DFT results

With HSE, we obtain for Pd_Hf in baddeleyite-type HfO2 (charge -1, spin 1/2, about C1 symmetry, nucleus: O with 3 Hf at 2.14 to 2.25 Å and 1 Pd at 2.16 Å, 2.16 Å from the atom with the most spin) an oxygen-17 hyperfine interaction tensor eigenvalue closest to zero of -7.15 MHz, a ¹⁷O HFC principal value A_ii (second largest in magnitude) of -7.33 MHz, a ¹⁷O A-tensor eigenvalue of largest magnitude of -17.3 MHz and a core-polarization contribution to the ¹⁷O isotropic hyperfine coupling constant of 2.05 MHz.
With HSE, we obtain for the Zn_Ga–Fe_Ga complex in β-Ga2O3 (C2/m) (charge +2, spin 3, on the Ga site with 4 O at a mean 1.84 Å and the Ga site with 6 O at a mean 2.00 Å, about C1 symmetry, nucleus: O with 2 Ga at 1.82 to 1.96 Å and 1 Fe at 1.98 Å, 1.98 Å from the atom with the most spin) (remark: the ground state is unsure) an oxygen-17 hyperfine interaction tensor eigenvalue closest to zero of -10.1 MHz, a ¹⁷O HFC principal value A_ii (second largest in magnitude) of -12.6 MHz, a ¹⁷O A-tensor eigenvalue of largest magnitude of -18.8 MHz and a core-polarization contribution to the ¹⁷O isotropic hyperfine coupling constant of 3.69 MHz.
Calculations on Fe_Zr in monoclinic O2Zr (charge -2, spin 2, about C1 symmetry, nucleus: O with 2 Zr at 1.99 to 2.07 Å and 1 Fe at 2.11 Å, 2.11 Å from the atom with the most spin) with HSE yield an oxygen-17 hyperfine interaction tensor eigenvalue closest to zero of -7.63 MHz, a ¹⁷O HFC principal value A_ii (second largest in magnitude) of -8.75 MHz, a ¹⁷O A-tensor eigenvalue of largest magnitude of -12.5 MHz and a core-polarization contribution to the ¹⁷O isotropic hyperfine coupling constant of 0.80 MHz.
With HSE, we obtain for the Ge_Al–Ca_Al complex in sapphire (Al2O3) (charge +2, spin 1, about C1 symmetry, nucleus: O with 4 Al at 1.87 to 2.19 Å and 1 O at 2.14 Å, with the most spin) an oxygen-17 hyperfine interaction tensor eigenvalue closest to zero of 14.8 MHz, a ¹⁷O HFC principal value A_ii (second largest in magnitude) of 14.9 MHz, a ¹⁷O A-tensor eigenvalue of largest magnitude of -115 MHz and a core-polarization contribution to the ¹⁷O isotropic hyperfine coupling constant of 36.3 MHz.
Calculations on the Li_Mg–Ga_Mg complex in MgO (charge -1, spin 1/2, about C2v symmetry, nucleus: O with 1 Ga at 2.03 Å, 4 Mg at 2.07 to 2.10 Å and 1 Li at 2.21 Å, 2.03 Å from the atom with the most spin, mean of 2 alike) with HSE (remark: this charge is never the stable one) yield an oxygen-17 hyperfine interaction tensor eigenvalue closest to zero of -95.7 MHz, a ¹⁷O HFC principal value A_ii (second largest in magnitude) of -95.7 MHz, a ¹⁷O A-tensor eigenvalue of largest magnitude of -126 MHz and a core-polarization contribution to the ¹⁷O isotropic hyperfine coupling constant of 6.25 MHz.
Calculations on the Y_Hf–Ti_Hf complex in HfO4Zr (Pc) (polar orthorhombic phase, Hf and Zr in alternate (001) planes, charge 0, spin 1/2, about C1 symmetry, nucleus: O with 1 Hf at 2.13 Å, 1 Ti at 2.14 Å, 1 O at 2.26 Å and 1 Zr at 2.27 Å, with the most spin) with HSE (remark: a lower, rearranged state exists) yield an oxygen-17 hyperfine interaction tensor eigenvalue closest to zero of 33.5 MHz, a ¹⁷O HFC principal value A_ii (second largest in magnitude) of 35.8 MHz, a ¹⁷O A-tensor eigenvalue of largest magnitude of -253 MHz and a core-polarization contribution to the ¹⁷O isotropic hyperfine coupling constant of 83.1 MHz.
With HSE, we obtain for the P_Si–P_Si complex in hafnon (HfO4Si) (charge +1, spin 1/2, about C1 symmetry, nucleus: O with 1 P at 1.60 Å and 2 Hf at 2.23 to 2.29 Å, 1.6 Å from the atom with the most spin) (remark: this charge is never the stable one) an oxygen-17 hyperfine interaction tensor eigenvalue closest to zero of -15.9 MHz, a ¹⁷O HFC principal value A_ii (second largest in magnitude) of -16.2 MHz, a ¹⁷O A-tensor eigenvalue of largest magnitude of -29.8 MHz and a core-polarization contribution to the ¹⁷O isotropic hyperfine coupling constant of 2.88 MHz.
With HSE, we obtain for the H_i–N_O complex in cubic O3Y2 (charge +1, spin 1/2, about C1 symmetry, nucleus: O with 4 Y at 2.30 to 2.34 Å, 2.72 Å from the atom with the most spin) (remark: this charge is never the stable one) an oxygen-17 hyperfine interaction tensor eigenvalue closest to zero of -0.72 MHz, a ¹⁷O HFC principal value A_ii (second largest in magnitude) of -0.96 MHz, a ¹⁷O A-tensor eigenvalue of largest magnitude of -59.1 MHz and a core-polarization contribution to the ¹⁷O isotropic hyperfine coupling constant of 16.7 MHz.
With HSE, we obtain for the Al_La–Al_La complex in A-La2O3 (charge +1, spin 1/2, about C1 symmetry, nucleus: O with 5 La at 2.74 to 2.81 Å and 6 O at 2.96 to 3.14 Å, with the most spin) an oxygen-17 hyperfine interaction tensor eigenvalue closest to zero of 86.4 MHz, a ¹⁷O HFC principal value A_ii (second largest in magnitude) of 87.0 MHz, a ¹⁷O A-tensor eigenvalue of largest magnitude of -293 MHz and a core-polarization contribution to the ¹⁷O isotropic hyperfine coupling constant of 109 MHz.
With HSE, we obtain for Rh on Ge's site in rutile GeO2 (P42/mnm) (charge 0, spin 1/2, about D2h symmetry, nucleus: O with 3 Ge at 1.87 to 1.92 Å, 3.46 Å from the atom with the most spin, mean of 4 alike) an oxygen-17 hyperfine interaction tensor eigenvalue closest to zero of 0.54 MHz, a ¹⁷O HFC principal value A_ii (second largest in magnitude) of 0.77 MHz, a ¹⁷O A-tensor eigenvalue of largest magnitude of 1.47 MHz and a core-polarization contribution to the ¹⁷O isotropic hyperfine coupling constant of 0.16 MHz.
With HSE, we obtain for P on Si's site next to Y on Zr's site in ZrSiO4 (I41/amd) (charge +1, spin 1/2, about Cs symmetry, nucleus: O with 1 Si at 1.59 Å, 1 Zr at 2.14 Å and 1 Y at 2.35 Å, 2.52 Å from the atom with the most spin) an oxygen-17 hyperfine interaction tensor eigenvalue closest to zero of 3.69 MHz, a ¹⁷O HFC principal value A_ii (second largest in magnitude) of 4.24 MHz, a ¹⁷O A-tensor eigenvalue of largest magnitude of -11.3 MHz and a core-polarization contribution to the ¹⁷O isotropic hyperfine coupling constant of 4.22 MHz.
With HSE, we obtain for Tc_Ti in tetragonal O3SrTi (charge +1, spin 1, about C1 symmetry, nucleus: O with 1 Tc at 1.89 Å, 1 Ti at 2.09 Å and 2 Sr at 2.70 to 2.72 Å, 1.89 Å from the atom with the most spin, mean of 2 alike) (remark: some of the distortion may be the host's own) an oxygen-17 hyperfine interaction tensor eigenvalue closest to zero of 4.45 MHz, a ¹⁷O HFC principal value A_ii (second largest in magnitude) of 8.41 MHz, a ¹⁷O A-tensor eigenvalue of largest magnitude of -17.1 MHz and a core-polarization contribution to the ¹⁷O isotropic hyperfine coupling constant of 3.93 MHz.
With HSE, we obtain for Fe_Ti in rutile O2Ti (P4_2/mnm) (charge -1, spin 5/2, about D2h symmetry, nucleus: O with 2 Ti at 1.90 to 1.91 Å and 1 Fe at 2.02 Å, 2.02 Å from the atom with the most spin, mean of 2 alike) an oxygen-17 hyperfine interaction tensor eigenvalue closest to zero of -9.88 MHz, a ¹⁷O HFC principal value A_ii (second largest in magnitude) of -10.7 MHz, a ¹⁷O A-tensor eigenvalue of largest magnitude of -15.5 MHz and a core-polarization contribution to the ¹⁷O isotropic hyperfine coupling constant of 1.73 MHz.
With HSE, we obtain for the Zr_Si–Ge_Si complex in α-quartz O2Si (P3_221) (charge -1, spin 1/2, about C1 symmetry, nucleus: O with 1 Si at 1.59 Å and 1 Ge at 1.81 Å, 1.81 Å from the atom with the most spin) (remark: a lower, rearranged state exists) an oxygen-17 hyperfine interaction tensor eigenvalue closest to zero of -43.6 MHz, a ¹⁷O HFC principal value A_ii (second largest in magnitude) of -43.8 MHz, a ¹⁷O A-tensor eigenvalue of largest magnitude of -65.0 MHz and a core-polarization contribution to the ¹⁷O isotropic hyperfine coupling constant of 4.68 MHz.